Simulation summary

| compound | system | theory | remark | result |
|---|---|---|---|---|
| N on O's site in a stack of amorphous Al₂O₃ between Mo(110) electrodes with 6.2 more O per nm² | within the amorphous Al₂O₃ layer, d = 9.0 Å from the electrode's outermost plane, interface 1, 3 Al neighbours, 8.9×10¹³ cm^-2 | r²SCAN | one site in one model | charge state of the defect when the electrode sets the Fermi level -1 e; number of electrons donated to the metal gate by the defect, Bader partitioning -0.45; Bader partial charge of N -2.41 e; closest-neighbor bond length of the N atom, to Al 1.74 Å |
| 5-layer stack of BN in Ab Ba Cb Bc Cb stacking | registry given bottom first, anions in caps | optB86b-vdW | not checked against measurements | in-plane lattice constant held at the single-layer value 2.510 Å; interlayer binding energy per van der Waals gap 25.41 meV/Å²; potential step (top vacuum minus bottom vacuum) -147.7 mV; P_2D (out of plane, positive upward) -1.308 pC/m |